Simulation summary

Formula  System  Method  Remark  Result
GaAs  H–B complex (Hᵢ–B_Ga), charge +1, atom: As with 1 H at 1.54 Å, 1 B at 2.14 Å and 2 Ga at 2.53 Å, 1.5 Å from the defect  r2SCAN ΔSCF  such values missed their lab check; one k-point can split like atoms by about 0.3 eV  EB(As 3d) − EB(As 3d, perfect crystal) 1.11 eV; As 3d initial-state CLS vs. defect-free bulk 1.02 eV; ΔEB(As 3d) due to final-state effects (vs. the pristine host) 0.09 eV
overlayer of Al₂O₃ on (001)-oriented In₀.₅Ga₀.₅As terminated by cations  As atom (bonded to 2 Ga at 2.43 to 2.52 Å and 2 In at 2.64 to 2.66 Å; 4.0 Å from the defect's centre; 4.9 Å into the In0.5Ga0.5As from the interface) at an As vacancy (charge +1; 4.8 Å into the In0.5Ga0.5As from the interface) in a stack  r2SCAN ΔSCF on HSE06 geometries  atoms' shifts narrowly missed their lab check; one small model of the interface; the alloy is an ordered stand-in  XPS binding-energy shift of As 3d from the same atom's defect-free value 0.42 eV
Si  As interstitial defect (Asᵢ), charge +1, atom: As with 5 Si at 2.23 to 2.86 Å, part of the defect  r2SCAN ΔSCF  such values missed their lab check; one k-point can split like atoms by about 0.3 eV  As 3d binding energy minus that of arsenic substituting for silicon in charge state +1 -1.12 eV; initial-state contribution to the As 3d core-level shift relative to substitutional As on the Si site in charge state +1 -1.03 eV; final-state contribution to the As 3d core-level shift relative to As on the Si site in charge state +1 -0.09 eV